DFT results

face-centered cubic argon by HSE06+D3 → atomic volume 43.8 Å³ per atom